First-principles data

Compound	Symmetry	System	Theory	Remark	Result
intermetallic NbGa3	I4/mmm	relaxed using the r2SCAN functional	PBEsol	-	a-axis ρ₀λ figure of merit in the constant-mean-free-path approximation 52.3 ×10⁻¹⁶ Ω m²; product of bulk resistivity and electron mean free path for current along c, with constant mean free path 36.6 ×10⁻¹⁶ Ω m²; constant-mean-free-path ρλ (harmonic mean over the three principal axes) 45.7 ×10⁻¹⁶ Ω m²
Ti (titanium)	P63/mmc	under uniaxial tension along [10-10], all other stress components relaxed	PBEsol	in r2SCAN the structure is unstable, or nearly so, even before it's strained; sensitive to the electronic smearing	Cauchy stress at 1% tensile strain 1.20 GPa; Cauchy stress at 2.5% tensile strain 2.91 GPa; Cauchy stress at 5% tensile strain 5.43 GPa; Cauchy stress at 7.5% tensile strain 7.40 GPa; Cauchy stress at 10% tensile strain 8.44 GPa; Cauchy stress at 12.5% tensile strain 9.47 GPa
amorphous InGaZnO4 with a low mass density of 4.75 g cm⁻³	-	O atom (bonded to 3 In; 3.56 Å from the defect) at interstitial H (charge +1; as a hydroxyl; nearest metals Zn at 2.4 Å, Zn at 2.4 Å, Ga at 2.7 Å, In at 2.9 Å and Zn at 3.4 Å)	HSE06 on r2SCAN geometries	such values missed their lab check; a learned potential made the glass	electric quadrupole coupling constant C_Q of the O-17 nucleus 5.06 MHz
the reactant complex of the gas-phase protolysis Rh(acac)3 + HCl → Rh(acac)2Cl + Hacac	-	singlet; Hacac: acetylacetone (enol), acac: acetylacetonate	ωB97X-D3(BJ)	-	H–O distance (bond formed in the reaction) 1.77 Å; bond order (Mayer) of the H–O bond formed on going from reactants to products 0.04
gas-phase reaction Ru(C2H5)Cp(CO) + Si(OH)2(OSiH3)2 → RuH(OSi(OH)(OSiH3)2)(C2H5)Cp(CO)	-	second reactant: a molecular model of a geminal silanol; surface modeled: silica	transition-state theory with Eckart tunneling on PW6B95-D3(BJ)//ωB97X-D3(BJ)	not checked against measurements	log₁₀[k∞(100 °C)/(cm³ molec⁻¹ s⁻¹)] -26.6; log₁₀[k∞(200 °C)/(cm³ molec⁻¹ s⁻¹)] -24.6; log₁₀[k∞(300 °C)/(cm³ molec⁻¹ s⁻¹)] -23.3; log₁₀[k∞(400 °C)/(cm³ molec⁻¹ s⁻¹)] -22.4
amorphous Ga2O3	-	O atom (bonded to 3 Ga; to 2 Ga without the defect; 2.41 Å from the defect) at interstitial H (charge -1; as H on metal; nearest metals Ga at 1.6 Å, Ga at 2.0 Å, Ga at 2.7 Å, Ga at 2.8 Å and Ga at 3.2 Å)	r2SCAN	not checked against measurements; a learned potential made the glass; usually not the lowest form at this charge; without the cell's charged background, about 0.2 eV higher per unit of positive charge; with the core hole its sign may differ	initial-state oxygen 1s core-electron binding energy minus its mean value in the film without defects -0.75 eV; initial-state oxygen 1s core-electron binding energy minus that of the same atom without the defect 0.33 eV
beta-silicon nitride	-	point defect N_Si, charge 0, C1 symmetry, local vibrational mode: the 2nd highest of 3 found about its light atoms, in a phonon gap	r2SCAN	further local modes may be missing	mode KE fraction on an N neighbour at 1.46 Å from the defect N (higher value of 2 such neighbours) 0.40; fraction of the mode's kinetic energy localized on the defect's N atom 0.15; mode localization by kinetic energy fraction on the more weakly participating of 2 N neighbors 1.46 Å from the defect's N 0.05; kinetic energy fraction of the mode localized on a Si atom near the defect 0.04; kinetic energy fraction of the mode localized on a N atom near the defect 0.04; squared amplitude of the normalized mass-weighted eigenvector on one N atom at a distance of 1.44 Å from the defect N 0.04
gaseous Cu(acac)2⁺	-	cation of: bis(acetylacetonato)copper	ωB97M-V//ωB97X-D3(BJ)	a ground state's spin is unsure	2S+1 (ground state) 3
gaseous InMe2(iPr-amd)	-	iPr-amd: N,N'-diisopropylacetamidinato	PBE0-D3(BJ)	-	In-C bond length (central atom to ligand) 2.155 Å; shortest In-N distance, centre to ligand 2.225 Å; longest In–N distance from central atom to ligand 2.228 Å; partial charge on the central In from IAO population analysis 0.97 e; QTAIM atomic charge q(In) at the central atom 1.40 e
one zinc atom on an unsupported, defect-free monolayer of 1H-MoTe2	-	at its adsorption site	r2SCAN+rVV10	this method missed its lab check	atom-to-midplane distance of the sheet 4.54 Å
adsorbed HfCl4 on a hydroxylated α-Al2O3(0001) slab with 5.1 terminal OH and 5.1 bridging OH per square nanometre	-	molecular adsorbate, areal density 0.73 nm⁻²	RPBE-D3//r2SCAN+rVV10	not checked against measurements; a bond of the surface opens	electronic adsorption energy ΔE_ads, exothermic negative -1.53 eV
MoP (molybdenum phosphide)	P-6m2	freestanding 1.12 nm thick membrane with (10-10) surface orientation, made, 8 atomic layers thick, inequivalent surfaces, P termination on top, current in the [1-210] direction at 300 K	RPBE on rescaled r2SCAN geometries	not checked against measurements	width-normalized ballistic conductance 8.16 G₀/nm; ballistic conductance normalised to cross-sectional area 0.560 ×10¹⁵ S/m²; ratio of ballistic conductance per cross-sectional area to that of the bulk 0.927; electrical conductivity normalized to the bulk value for the same constant relaxation time 0.518
alpha-quartz SiO2	P3221	P on O's site, net spin 0 μB at charge +3 and 1 μB at charge +2	r2SCAN	it has rearranged away from the named sites; one charge is never the lowest (negative U); a lower electronic state was found; an unsure charge correction; one vibration describes it poorly; such values missed their lab check	mean number of phonons emitted (Huang–Rhys factor) on relaxing in charge state +3 from the charge +2 geometry 36; effective phonon energy ħΩ in charge state +3, along the +3/+2 configuration coordinate 41 meV; mean number of phonons emitted (Huang–Rhys factor) on relaxing in charge state +2 from the charge +3 geometry 110; effective phonon energy ħΩ in charge state +2, along the +3/+2 configuration coordinate 21 meV; emission FWHM at 0 K for electron capture in charge state +3 0.59 eV
reaction [Ga(H2O)6]³⁺ + C2H6O7P2²⁻ ⇌ [Ga(C2H6O7P2)(H2O)4]⁺ + 2 H2O in aqueous solution	-	ligand, in any protonation state: 1-hydroxyethane-1,1-diphosphonate	ωB97M-V/SMD//B3LYP-D4 with no outer waters	this method missed its lab check; the method's mean absolute error on like measurements is 8.1 log units	binding constant expressed as log10 K at 25 °C 24.7; standard reaction Gibbs energy at 25 °C -140.8 kJ/mol
otherwise clean Ge(001)-2×1 under −3.0% in-plane strain	-	reaction SiH2* → SiH* + H* (decomposition of an adsorbed fragment; the group's H moves to a surface Ge atom that is two bonds from its site) bridging the two atoms of one dimer (Ge and Ge), 2.41 nm² simulation cell	RPBE//r2SCAN+rVV10	not checked against measurements; the surface rearranged as it relaxed	energy of reaction 0.56 eV
bare (110) face of tungsten	-	reaction [C5H4N]* + Hf(MeCp)2Me(OMe) → Me* + [C5H4N]Hf(MeCp)2(OMe)* (Hf(MeCp)2Me(OMe) = methoxo(methyl)bis(methylcyclopentadienyl)hafnium) at a full inhibitor layer of pyridine (bound by pyridine → C5H4N* + ½ H2; 4.7 per nm²), 1.48 nm² periodic slab, gas held at 10 Pa	transition-state theory on r2SCAN+rVV10	not checked against measurements; from a constrained structure, not a true saddle; with estimated vibrations	log10 of the frequency factor for reaction of the adsorbed molecule in s⁻¹ at 250 °C 9.7; lg(k/s⁻¹) for the reaction starting from the adsorbed state, 250 °C -26.9
aqueous conversion of [Hg(C6H5N3)(OH)(H2O)]⁺ (T-shaped, singlet, ligand bound by 1 ring N, protonated at ring N) to [Hg(C6H5N3)(OH)(H2O)2]⁺ (seesaw, singlet, ligand bound by 1 ring N, protonated at ring N)	-	balanced by liquid water; ligand, in any protonation state: benzotriazole	ωB97M-V/SMD//B3LYP-D4 with 12 explicit outer waters and a learned potential's vibrations	not checked against measurements; unsure by about 10 kJ/mol	standard free energy change ΔG° at 25 °C 14.0 kJ/mol
BBB* on Si-terminated t-MoSi2(112)	-	-	optB88-vdW//rev-vdW-DF2	the same calculation in rev-vdW-DF2 missed its lab check	ΔE_form (ref. BH3(g) and H2(g)) -1.54 eV
pristine MgO (100) facet	-	C atom (bonded to 3 H and Al, and to Mg of the surface) of intact adsorbed AlMe3, adsorption density 0.71 nm⁻²	r2SCAN ΔSCF on r2SCAN+rVV10 geometries	not checked against measurements	C 1s CLS (reference: C bonded to 3 H and Al in TMAl gas) -1.69 eV; initial-state contribution to the C 1s core-level shift relative to C bonded to 3 H and Al in gas-phase AlMe3 -0.63 eV; final-state (screening) part of the C 1s shift (relative to C bonded to 3 H and Al in gaseous AlMe3) -1.06 eV
single Cu adatom on Ta(110) with Ge in a quarter of its top layer	-	-	r2SCAN+rVV10	a lower site may have been missed; the clean slab's structure differs between functionals; the added element's arrangement is assumed	d_min(adatom–Ta) at the saddle point of the lowest-energy hopping path 2.49 Å; height h at the TS of the most favorable hop, above the top atom of the clean surface 1.96 Å; Bader charge at the transition state of the lowest-barrier hop -0.38 e; abs(ms) of the adatom from Hirshfeld partitioning, saddle point of the lowest-barrier hop 0.00 Bohr magnetons
SiMe3(NMe2) adsorbed on a free monolayer of h-BN	-	coverage 0.74 per nm², intact	rev-vdW-DF2//r2SCAN+rVV10	not checked against measurements	electronic adsorption energy ΔE_ads, exothermic negative -0.48 eV
reaction Al(CH3CH(CH2)CH3)3* → Al(CH3CH(CH2)CH3)2* + CH3CH(CH2)CH3* on Al-terminated θ-CuAl2(001) precovered with 1.1 acac per nm²	-	1.83 nm² cell, acac: acetylacetonate	rev-vdW-DF2	this method missed its lab check on clean surfaces' barriers; the surface itself rearranges; the barrier may be too high, as the path starts above the reactants' lowest state; the layer rearranges into a higher form than its reference, and a lower one may exist	activation energy from the adsorbed reactant 0.52 eV
aqueous-phase reaction of HF2⁻ and NH4⁺ with the silicon cluster model Si(SiH3)2(OH)-SiH3 that breaks the Si–Si bond	-	microsolvated by 3 additional H2O, c(preassociated etchant) = 1 mol/L, associative path	PBE0-D3(BJ)/SMD//B3LYP-D4	this method missed its lab check; the change with temperature is unreliable	log10 k (Eyring, per bond, k in s⁻¹, 80 °C, 1 M preassociated etchant) -2.0
H2(ads) on Cl-precovered Rh(111) with an Cl areal density of 7.0 × 10^14 cm⁻²	-	periodic surface cell of 1.01 square nanometres	r2SCAN+rVV10//rev-vdW-DF2	the same calculation in rev-vdW-DF2 missed its lab check on clean surfaces; it may split as it lands; the slab's lower magnetic state isn't used; it binds differently on the clean surface	coverage-induced change in adsorption energy from the clean surface (positive if weaker) 0.65 eV
Ru at the bcc Mo Σ13 (431)[-111] symmetric tilt boundary	-	Mo-site substitution, d = 1.7 Å from the GB plane, GB area per solute 1.01 nm²	r2SCAN	this method missed its lab check	ΔE_seg (bulk Mo substitutional reference, negative = exothermic segregation) -0.51 eV
gas-phase oxygen transfer Pt(CH3)2(cod) + N2O → PtO(CH3)2(cod) + N2	-	cod: 1,5-cyclooctadiene	ωB97M-V//ωB97X-D3(BJ)	-	Eckart tunneling correction factor for the highest transition state at 100 °C 1.3; Eckart tunneling correction factor for the highest transition state at 200 °C 1.2; Eckart tunneling correction factor for the highest transition state at 300 °C 1.1; Eckart tunneling correction factor for the highest transition state at 400 °C 1.1
gaseous AlH2(NCO)	-	name: dihydrido(isocyanato)aluminium	binary-encounter-Bethe (BEB) theory on Hartree-Fock orbitals with an ωB97M-V threshold	not checked against measurements	total EI cross section (12 eV) 0.137 Å²; total EI cross section (15 eV) 0.843 Å²; total EI cross section (20 eV) 2.42 Å²; total EI cross section (30 eV) 4.93 Å²; total EI cross section (50 eV) 6.99 Å²; total EI cross section (70 eV) 7.51 Å²
Mg-Si co-doped wurtzite Al0.75Sc0.25N with 8.33% Mg and 8.33% Si on the cation sites	-	unstressed, disorder represented by a single Al28Sc12Si4Mg4N48 quasirandom cell	HSE06	the same calculation in r2SCAN+rVV10 missed its lab check	ion-clamped dielectric constant perpendicular to c 4.61; extraordinary component of the high-frequency dielectric tensor, E ∥ c 4.82
O interstitial at the coincidence-site-lattice interface between CoAl(110) and Si-terminated 3C-SiC(111)	-	one solute per 0.90 nm² of interface, lattice-matched at 8:11 surface cells with a 12.4° twist, mismatch strain of 3.1% and -3.3% taken up by SiC	PBEsol	the same calculation in r2SCAN missed its lab check; an idealized interface, with no sites tried inside the SiC; the host has moments that may be an artifact; the interface was relaxed in a higher electronic state	Δ(2γ_int) per solute atom in the Rice-Wang model, solute on the CoAl fracture surface (negative = embrittling) 0.38 eV
H elimination from the CH3CH(CH2)CH3 ligand of Ti(CH3CH(CH2)CH3)F3* to give Ti(CH3C(CH2)CH3)F3* and H* on Al-terminated Al3Ti(110)	-	-	RPBE//rev-vdW-DF2	the barrier may be too low, as DFT didn't follow the whole path; the top lies below the separated reactants or products	activation energy from the adsorbed reactant 0.53 eV
zinc-blende Ge0.5Si0.5	-	point defect Ga_Ge, each chemical potential set to the energy per atom of the pure element	HSE06	not checked against measurements	E_form (EF at midgap) 0.26 eV; equilibrium charge state for a mid-gap Fermi level -1 e; E_f(q = 0, EF = E_VBM) 0.69 eV; E_f(q = -1, EF = E_VBM) 0.81 eV
Cl-covered monoclinic HfO2(-111), 9.2 Cl atoms/nm²	-	reaction Hf(SCH3)* + Cl* + CH3SH(g) → Hf(SCH3)2* + HCl(g) at a top Hf atom (originally bonded to 4 O and 3 Cl), in-plane supercell area: 1.31 nm2	RPBE//r2SCAN+rVV10	not checked against measurements; includes the strain of a crowded layer; may include a rearrangement of the surface	reaction energy of the ligand's uptake 0.76 eV